Simulation summary

Within PBEsol, tetragonal YTOS (Y2Ti2O5S2) in I4/mmm (at 8 GPa) is found to have a lowest zone-center optical phonon frequency (negative if imaginary) of 74.07 cm⁻¹.

tetragonal Bi1 Cs1 Mg1 in P4/nmm was studied in PBEsol, where its lowest zone-center optical phonon frequency (negative if imaginary) equals 46.49 cm⁻¹.

orthorhombic Al2 As1 Ga1 P2 in Imm2 (+3% shear strain between [001] and [100]) was studied in r2SCAN, where its lowest zone-center optical phonon frequency (negative if imaginary) equals 109.2 cm⁻¹.

Within PBE, tetragonal diplatinum silicide (Pt2Si) in I4/mmm is found to have a lowest zone-center optical phonon frequency (negative if imaginary) of 128.9 cm⁻¹.

HfTaAl3C4 in P-6m2 was studied in PET-OMat-S (machine-learned potential), where its lowest zone-center optical phonon frequency (negative if imaginary) equals 49.91 cm⁻¹.

Within SevenNet-0+D3(BJ) (machine-learned potential), TiSiO4 in F-43m is found to have a lowest zone-center optical phonon frequency (negative if imaginary) of -49.59 cm⁻¹.

NaPt2S3 in R-3m was studied in MACE-MPA-0 (machine-learned potential), where its lowest zone-center optical phonon frequency (negative if imaginary) equals 66.06 cm⁻¹.

HfZr4O10 in I4/m (+1.5% biaxial strain in the (100) plane) was studied in PBE, where its lowest zone-center optical phonon frequency (negative if imaginary) equals 63.91 cm⁻¹.

orthorhombic As1 Ga1 P1 Tl1 in Pmm2 (+1% uniaxial strain along [001]) was studied in PET-MAD-S 1.6 (machine-learned potential), where its lowest zone-center optical phonon frequency (negative if imaginary) equals 51.96 cm⁻¹.

Within PBE, antifluorite lithium telluride (+1.5% uniaxial strain along [001]) is found to have a lowest zone-center optical phonon frequency (negative if imaginary) of 242.7 cm⁻¹.

tetragonal Cd2 S1 Se1 in P-4m2 (+1.2% shear strain between [100] and [001]) was studied in PBEsol, where its lowest zone-center optical phonon frequency (negative if imaginary) equals 46.67 cm⁻¹.

hexagonal B2 N1 P1 in P-6m2 was studied in LDA, where its lowest zone-center optical phonon frequency (negative if imaginary) equals -214.3 cm⁻¹.

Within rigid-ion Morse (force field), trigonal Mg2 O3 Zn1 in P-3m1 (-2% uniaxial strain along [0001]) is found to have a lowest zone-center optical phonon frequency (negative if imaginary) of 164.5 cm⁻¹.

Sn2InNbO6 in Amm2 was studied in SevenNet-0 (machine-learned potential), where its lowest zone-center optical phonon frequency (negative if imaginary) equals 63.18 cm⁻¹.

Within PBEsol, trigonal Al2 Ga1 P3 in P3m1 is found to have a lowest zone-center optical phonon frequency (negative if imaginary) of 80.12 cm⁻¹ and a mean high-frequency relative permittivity of 9.047.

Within PBEsol, monoclinic As1 Ga3 O12 P2 in C2 is found to have a lowest zone-center optical phonon frequency (negative if imaginary) of 47.50 cm⁻¹, a mean high-frequency relative permittivity of 2.886 and a zero-frequency electronic refractive index (directional average) of 1.699.

Within PBEsol, trigonal As1 Cd2 Cl1 in P3m1 (-1% uniaxial strain along [0001]) is found to have a lowest zone-center optical phonon frequency (negative if imaginary) of 29.98 cm⁻¹.

Within PBEsol+U, Sr2TiGeO6 in Fm-3m is found to have a lowest zone-center optical phonon frequency (negative if imaginary) of -27.61 cm⁻¹.

Within SevenNet-l3i5 (machine-learned potential), KLaSn2O6 in P4/mmm is found to have a lowest zone-center optical phonon frequency (negative if imaginary) of 38.63 cm⁻¹.

Within PET-MAD-S 1.6 (machine-learned potential), PdIn in Pm-3m (-1.5% uniaxial strain along [001]) is found to have a lowest zone-center optical phonon frequency (negative if imaginary) of 131.2 cm⁻¹.

Within PBEsol, a nanosheet of sodium hexachloroniobate (NaNbCl6) is found to have a lowest zone-center optical phonon frequency (negative if imaginary) of 20.18 cm⁻¹.

Within CHGNet 0.3.0 (machine-learned potential), NaBi in P4/mmm (at 1 GPa) is found to have a lowest zone-center optical phonon frequency (negative if imaginary) of 77.04 cm⁻¹.

B2 cobalt aluminide in Pm-3m (+1% uniaxial strain along [111]) was studied in MACE-MPA-0 (machine-learned potential), where its lowest zone-center optical phonon frequency (negative if imaginary) equals 274.2 cm⁻¹.

Within PBEsol, RbCl in Pm-3m (-1.2% biaxial strain in the (110) plane) is found to have a lowest zone-center optical phonon frequency (negative if imaginary) of 99.41 cm⁻¹, a mean high-frequency relative permittivity of 2.774 and a zero-frequency electronic refractive index (directional average) of 1.665. When unstrained RbCl (cubic, Fm-3m) is measured, the refractive index is 1.493 (at 589 nm, 298 K). When unstrained RbCl (rock-salt, Fm-3m) is measured, the electronic permittivity is 2.19 (square of optical refractive index).